First-principles data

As measured, CuI (γ, zincblende, F-43m) has an electron mass of 0.3 m_e. According to DFT-r2SCAN, CuI (space group P6₃/mmc) has a m_e* of 0.29 mₑ.
According to DFT-r2SCAN, hexagonal YGaO3 (space group P63cm) has a m_e* of 0.41 mₑ.
At the r2SCAN+rVV10 level, NaCl-type TlI shows a m_e* of 0.31 mₑ.
At the r2SCAN+rVV10 level, BaHf₂SnO₆ (space group R3m) shows a m_e* of 0.82 mₑ.
According to DFT-r2SCAN, Mg₂SiO₄ (space group Cmc2₁) has a m_e* of 0.40 mₑ.
At the r2SCAN+rVV10 level, TlVO₃ (space group R-3) shows a m_e* of 2.05 mₑ.
At the DFT-r2SCAN level, Mg₂In₂S₅ (space group P-3m1) shows a m_e* of 0.24 mₑ.
According to r2SCAN+rVV10, Mg₅SnSb₂ (space group R-3m) has a m_e* of 0.21 mₑ.
According to DFT-r2SCAN, HgV₂O₆ (space group C2/m) has a m_e* of 5.68 mₑ.
According to DFT-r2SCAN, CsGeAs3O6 (space group R3) has a m_e* of 1.80 mₑ.
At the r2SCAN+rVV10 level, gamma-Sr₂GeSe₄ shows a m_e* of 0.48 mₑ.
At the DFT-r2SCAN level, BaMgGeS4 (space group I-4) shows a m_e* of 0.54 mₑ.
Experiment gives HgS (zinc blende, F-43m) an electron mass of 0.05 m_e. At the HSE06 with spin-orbit coupling where it matters level, cinnabar (HgS) (space group P3221) (carriers: electrons) shows a m_e* of 0.48 mₑ.
At the r2SCAN+rVV10 level, CsGeI3 (space group R3m) shows a m_e* of 0.25 mₑ.
At the DFT-r2SCAN level, Zn3BeS4 (space group Pm) shows a m_e* of 0.25 mₑ.
At the DFT-r2SCAN level, PdIBr (space group P21) shows a m_e* of 0.40 mₑ.
At the r2SCAN+rVV10 level, SrLaCrS₄ (space group I4mm) shows a m_e* of 0.48 mₑ.
According to DFT-r2SCAN, Pb₂In₂IBr₅ (space group P1) has a m_e* of 0.68 mₑ.
At the HSE06 with spin-orbit coupling where it matters level, AgCuS (space group Cmcm) (carriers: electrons) shows a m_e* of 0.59 mₑ.
At the DFT-r2SCAN level, LiCuO (space group Cmme) shows a m_e* of 0.54 mₑ.
At the DFT-r2SCAN level, SrSnTeO₆ (space group P312) shows a m_e* of 0.44 mₑ.
According to r2SCAN+U+rVV10, MnBr₂ (space group I-42d) has a m_e* of 0.48 mₑ.
At the r2SCAN+rVV10 level, MgHfN2 (space group I41/amd) shows a m_e* of 0.28 mₑ.
At the r2SCAN+rVV10 level, MnGe₃Te₄ (space group R3m) shows a m_e* of 0.25 mₑ.